Task: estimate the r2SCAN meta-GGA result for the (120) facet of AgCd₂AlS₄ (Pmn2₁, No. 31).
Answer: specific surface energy 0.40 J m⁻²

Task: estimate the r2SCAN meta-GGA result for the (11-20) facet of Sc₆FeTe₂ (P-62m, No. 189).
Answer: specific surface energy 0.95 J m⁻²

Task: estimate the r2SCAN meta-GGA result for the (110) facet of ZrPd₈In₇ (Pm-3m, No. 221).
Answer: specific surface energy 0.97 J m⁻²

Task: estimate the r2SCAN meta-GGA result for the (231) surface of Co4Zn (I4/m).
Answer: specific surface energy 2.17 J m⁻²

Task: estimate the r2SCAN+rVV10 result for the (010) facet of Ga₂GeO₅ (P-1, No. 2).
Answer: specific surface energy 1.12 J m⁻²

Q: What does r2SCAN+rVV10 give for the (100) facet of orthorhombic SrBi₂Nb₂O₉?
A: The specific surface energy is 1.00 J m⁻².

Task: estimate the r2SCAN+rVV10 result for the (113) facet of Sr₂Au₉Zn₃ (C222, No. 21).
Answer: specific surface energy 1.04 J m⁻²

Q: What does r2SCAN meta-GGA give for the (11-22) surface of TbPd2Cu3 (P6/mmm)?
A: The specific surface energy is 1.64 J m⁻².